According to GLLB-SC, Mg2GeS4 [#164] has a calculated band gap of 3.4 eV.
At the r²SCAN level, VSe [P63/mmc] (+1.6% uniaxial strain along [1-100]) (remark: not the ground state) shows a density of states within about 0.2 eV of the Fermi level of 0.090 states/eV per atom, a spin polarisation near the Fermi level of 33.59 %, a largest spin moment on one atom of 2.717 μB, an energy relative to the unstrained cell of 1.592 meV/atom and a uniaxial stress, positive in tension of 1.657 GPa.